Simulation summary

Ag2HgSiO4 (Fmm2), (100) surface | r²SCAN+rVV10 | surface formation energy 0.7 J m⁻²
Ti$_{6}$AlGe (P$\bar{6}$m2), (20$\bar{2}$1) slab | r2SCAN | surface formation energy 2.0 J m⁻²
LaYO$_{3}$ (C2), (21$\bar{1}$) slab | r2SCAN | surface formation energy 0.9 J m⁻²
Sc$_{4}$SeS$_{2}$ (R$\bar{3}$m), (10$\bar{1}$4) slab | r2SCAN | surface formation energy 0.9 J m⁻²
HfTi$_{2}$AlN (Cmcm), (130) slab | r2SCAN | surface formation energy 2.1 J m⁻²
MnFe$_{5}$Si$_{4}$ (Cmcm), (111) slab | r2SCAN | surface formation energy 1.9 J m⁻²
Ca$_{2}$Sc$_{3}$HfO$_{8}$ (Pmn2$_{1}$), (110) slab | r2SCAN | surface formation energy 1.2 J m⁻²
chalcopyrite AgInTe$_{2}$, (101) slab | r2SCAN | surface formation energy 0.3 J m⁻²
Zr3Al (P63/mmc), (20-21) surface | r2SCAN | surface formation energy 1.8 J m⁻²
KAg3GaTa3O12 (P21/m), (001) surface | r2SCAN | surface formation energy 0.8 J m⁻²
CaPd$_{5}$ (P6/mmm), (10$\bar{1}$3) slab | r2SCAN | surface formation energy 1.5 J m⁻²
Y$_{2}$Pt$_{4}$GaPb (P$\bar{3}$m1), (0001) slab, alternative slab cut | PBEsol | surface formation energy 1.3 J m⁻²
Hf15OsO32 (P1), (01-1) surface | r2SCAN | surface formation energy 1.2 J m⁻²
RhPdAl2 (R-3m), (01-18) surface | r2SCAN | surface formation energy 1.5 J m⁻²
Sb(SeO$_{3}$)F$_{3}$ (C2/m), (001) slab | r²SCAN+rVV10 (remark: perhaps lowered by a distortion) | surface formation energy 0.1 J m⁻²
La$_{3}$WO$_{6}$Cl$_{3}$ (P6$_{3}$/m), (11$\bar{2}$0) slab | r²SCAN+rVV10 | surface formation energy 0.8 J m⁻²
Sr$_{32}$PbGe$_{7}$N$_{32}$ (C2), (021) slab | r2SCAN | surface formation energy 0.7 J m⁻²
Sr(NO$_{3}$)$_{2}$ (Pa$\bar{3}$), (111) slab | PBEsol | surface formation energy 0.2 J m⁻²
tetragonal KSbF$_{6}$ (P4$_{2}$/mcm), (110) slab | r2SCAN | surface formation energy 0.2 J m⁻²
Na2RhF6 (P-31m), (0001) surface, another cut | r2SCAN | surface formation energy 0.7 J m⁻²
TaFeOsAl (F$\bar{4}$3m), (221) slab, spin-paired calculation | r2SCAN (remark: may be polar) | surface formation energy 3.5 J m⁻²
double perovskite La$_{2}$NiPtO$_{6}$, (011) slab | r2SCAN | surface formation energy 1.4 J m⁻²
LaY$_{3}$Hf$_{2}$Ta$_{2}$N$_{10}$ (P1), (100) slab | r2SCAN | surface formation energy 1.6 J m⁻²
HfSe (P-6m2), (10-10) surface | r2SCAN | surface formation energy 1.6 J m⁻²